Calculations on a surface Zn atom (bonded to 3 O, and to I of the adsorbate; 0.8 Å below the adsorbate-free surface's top heavy atom) beside reacted SiH2I2 (split into SiH2 (on O), I (on Zn) and I (on In)) on amorphous InGaZnO$_4$ with a surface OH density of 6.9 nm⁻² (coverage 0.86 per nm²) with HSE06 ΔSCF on r²SCAN+rVV10 geometries (remark: its lab check passed, but had no case like this; one small patch, and a learned potential made the glass; the surface is metastable, as it has a lower form; its calibration, in a metal, may not carry over; other products may be lower) yield a Zn 2p3/2 core ionization energy (relative to the vacuum level of the surface with no adsorbate, calibrated using one experimental peak) of 1026.48 eV.